formula, system, functional, remark, "Gibbs free energy rise ΔG (25 °C, between the two barrier-defining points of ωB97M-V) [kJ/mol]"
aqueous cleavage of the Si-O bond of Si(OH)3-OH by HF with acetic acid, "3 further explicit waters, etchant at 1 mol/L, its parts already together, associative path", B3LYP-D4/C-PCM, this method missed its lab check, 44.3
reaction of the SiO2 model cluster SiF3-OSiH3 with two molecules of HF in water that breaks the Si–O bond, "3 further explicit waters, etchant at 1 mol/L, its parts already together, associative path", B3LYP-D4/C-PCM, this method missed its lab check, 30.1